Calculated properties

With DFT-PBEsol, we obtain for bromine diffusion along the CSL heterointerface of Rh(111) and Al-terminated α-phase Al2O3(0001) (matched at 3:1 surface cells, rotated by 30°, Al2O3 strained by -2.2% and -2.2%) (remark: the same calculation in r2SCAN missed its lab check; an idealized interface; the cell's two interfaces act on each other across the thin layer) an energy of the segregated solute minus that at its most stable site in bulk Rh of -1.43 eV. With DFT-r2SCAN, we obtain for diffusion of interstitial N in theta-aluminum(III) oxide in C2/m, No. 12 (path: the lowest for long-range travel along one line, charge -3) (remark: a rival form or path lies close; not checked against measurements) an Em(ΔV/V0 = -1.5%, hydrostatic strain) of 1.399 eV, an Em(ΔV/V0 = +1.5%, hydrostatic strain) of 1.566 eV, an activation energy for migration under +2% biaxial strain in the (001) plane of 1.799 eV, a migration energy at -1% strain under uniaxial stress along [100] of 1.360 eV and a migration energy at +1% strain under uniaxial stress along [100] of 1.642 eV. Calculations on the decomposition of SiH3I* to SiH2I* and H* on the Sc/Si-terminated (010) surface of ScSi indexed with c < a < b with optB88-vdW//rev-vdW-DF2 (remark: the same calculation in rev-vdW-DF2 missed its lab check; the path may rise further; the barrier may be far too high, as the path may not begin at the reactant's lowest pose; it probably has a faster way to split; only an estimate, as no saddle converged) yield a transition-state energy referenced to the vapour-phase reactant of -0.76 eV. With binary-encounter-Bethe (BEB) theory on G0W0 levels//ωB97X-D3(BJ), we obtain for gaseous BH2(NMe3) (name: dihydrido(trimethylamine)boron) (remark: this method missed its lab check) a maximum total electron ionization cross section σ_max of 14.9 Å². With LAK on r2SCAN geometries, we obtain for a Ga atom (with a share of the trapped electrons; neighbours O at 1.84, 1.92 and 1.98 Å; nearest metal In at 2.86 Å; 1.84 Å from the defect) at an O vacancy holding one H (charge -1; as H on metal; the missing O was bonded to 2 In, 1 Ga and 1 Zn; nearest metals Ga at 1.8 Å, In at 2.1 Å, In at 2.2 Å, Zn at 2.2 Å and In at 3.5 Å) in amorphous In-Ga-Zn oxide (In:Ga:Zn = 5:1:3) (remark: such values missed their lab check; a learned potential made the glass; it may ionize in a larger cell; metals trap two of the electrons, and in HSE06 such forms are almost never as stable as charge +1) a ⁷¹Ga NMR quadrupolar coupling parameter C_Q of -19.2 MHz and an EFG asymmetry parameter η of 0.75. With DFT-PBEsol, we obtain for B at the Σ5 (001) twist grain boundary in bcc W (1.0 solute atoms per nm²) (remark: the same calculation in r2SCAN missed its lab check) a most negative segregation energy among the sites, from the most stable site in bulk W (negative = attractive) of -4.32 eV. Calculations on a W atom (bonded to 6 F, and to Al of the surface) of intact adsorbed WF6 on bare (111)-oriented aluminum surface (coverage 0.91 per nm²) with RPBE ΔSCF on r2SCAN+rVV10 geometries (remark: its lab check passed, but had no case like this; partly dissociated, with a bond stretched by over 18%; its calibration, in a metal, may not carry over; at best metastable, as a reacted form is lower; about the mean of a spin-split line; less sure for a transition metal in a compound) yield a W 4f7/2 core-level binding energy (CLBE, Fermi-level reference, aligned to one measured peak) of 33.23 eV. With optB88-vdW//rev-vdW-DF2, we obtain for the reaction Mo(CH2CHCH2)Cp(CO)2* + O* → MoCp(CO)2* + CH2CH(CH2)O* on Mo(110) precovered with 4.6 O per nm² (1.75 nm² cell) (remark: the same calculation in rev-vdW-DF2 missed its lab check on clean surfaces' barriers; only an estimate, as no saddle converged) a transition-state energy relative to the separately adsorbed reactants of 1.85 eV. Calculations on an O atom (bonded to 1 In and 2 Zn; 3.65 Å from the defect) at interstitial H (charge -1; as a hydroxyl; nearest metals Zn at 2.4 Å, Ga at 2.6 Å, In at 2.7 Å, In at 2.8 Å and Ga at 3.0 Å) in amorphous phase of In-Ga-Zn-O with 2:3:1 cation stoichiometry with HSE06 on r2SCAN geometries (remark: such values missed their lab check; a learned potential made the glass; it may ionize in a larger cell; metals trap two of the electrons, and in HSE06 such forms are almost never as stable as charge +1) yield a ¹⁷O QCC (C_Q) of 4.00 MHz. Calculations on Cu_Ga in Ga3AlP4 (gallium aluminum phosphide) in P-43m, No. 215 (an ordered alloy, with the pure elements as reservoirs) with r2SCAN with HSE06 band edges + a polaron self-interaction correction (remark: not checked against measurements) yield a formation energy ΔEf with the Fermi level at the center of the bandgap of 1.78 eV and a ground-state defect charge for EF − EV = Eg/2 of -1 e. With DFT-r2SCAN, we obtain for an O atom (bonded to 1 In and 2 Ga; 2.60 Å from the defect) at interstitial H (charge -1; as H on metal; nearest metals In at 1.8 Å, In at 2.0 Å, Ga at 2.8 Å, Ga at 2.8 Å and In at 3.2 Å) in amorphous In-Ga oxide (In:Ga = 1:5) (remark: such values missed their lab check; a learned potential made the glass; usually not the lowest form at this charge; includes a lasting rearrangement of the glass) a ¹⁷O QCC (C_Q) of 4.85 MHz and an EFG asymmetry parameter η of 0.23. Calculations on an O atom (neighbours Ga at 1.81 Å (which has 4 O), Zn at 1.96 Å (4 O), Zn at 2.13 Å (6 O)) in amorphous Ga-Zn oxide (Ga:Zn = 5:1) (defect-free, quenched sample 5, 1 eV broadening, energy scale calibrated to ZnO's measured peak) with r2SCAN with half a core hole (remark: not checked against measurements; a learned potential made the glass) yield a cross section at the 1st of 3 maxima in the O K-edge NEXAFS spectrum of 1.16 Mb, an absolute height of the 2nd of 3 peaks in the oxygen K-edge absorption spectrum of 0.76 Mb and a peak absorption cross section σ_peak at the oxygen K edge (3rd peak out of 3) of 0.40 Mb. Calculations on interstitial Cl in amorphous Ga-Zn-O with an Ga/Zn atomic ratio of 2/1 (Fermi level at the conduction band minimum, against ½Cl2) with HSE06 (relaxed in HSE06) (remark: a learned potential made the glass; not checked against measurements) yield a σ(E_f) over sites, q = -1 of 0.50 eV. With LAK on r2SCAN geometries, we obtain for an O atom (bonded to 1 In and 2 Ga; 3.51 Å from the defect) (the lower in coupling of 2 such) at an O vacancy (charge +2; the missing O was bonded to 2 In and 1 Ga; nearest metals In at 1.6 Å, Ga at 2.6 Å, In at 2.6 Å, Ga at 3.1 Å and Ga at 3.6 Å) in amorphous In-Ga-O with In:Ga = 1:2 (remark: such values missed their lab check; a learned potential made the glass; includes a lasting rearrangement of the glass) a ¹⁷O QCC (C_Q) of 4.03 MHz. Calculations on interstitial O near the Si(001)/HfO2 interface (0.9 Å into the amorphous HfO2 from interface 2, the lower (001) face of Si against HfO2, bonded to 1 Hf + 1 Si at charge 0, bonded to 1 Hf + 1 Si at charge -2) with DFT-r2SCAN (remark: one site in one model; shallow levels aren't counted; the defect moves or rebonds away from this site) yield a most stable charge state over the full Si bandgap of 0.00 e. With DFT-r2SCAN, we obtain for the Zn_Ga–Si_In center in CuAu-I ordered InGaAs2 (In and Ga in alternate (001) planes (the real alloy is mostly random), charge 0, C1 symmetry, local vibrational mode: the 2nd highest of 3) a vibrational frequency in the harmonic approximation of 349 cm-1, a harmonic frequency calculated in the 64-atom host supercell with one k-point of 352 cm-1 and an ω_harm (defect ²⁸Si → ³⁰Si) of 339 cm-1.